Computed values

We ran rev-vdW-DF2 on the band of the antisymmetric deformation of CH3 bonded to Si (2 modes per cell) at the reacting site after the step SiH3CH3(g) → SiH2CH3* + H* (at the two atoms of one dimer (bare Si and bare Si)) on bare silicon (001) surface with a 2×1 reconstruction (2.4 nm² cell) (remark: the product may have lower forms) and found that its intensity-weighted ⟨ν̃_harm⟩ is 1399 cm⁻¹.

We ran rev-vdW-DF2 on the band of the O-H stretch of OH bonded to Si (one mode per cell) at the reacting site after the step O-H* + O-Hf(NEtMe)3* → (O)2Hf(NEtMe)2* + HNEtMe (earlier: Hf(NEtMe)4 binds at O-H and loses NEtMe as HNEtMe) on amorphous SiO2 with 4.1 OH per nm² (1.5 nm² cell) (remark: such values missed their lab check in r2SCAN+rVV10; one small patch, and a learned potential made the glass; the product may have lower forms) and found that its harmonic frequency is 3624 cm⁻¹.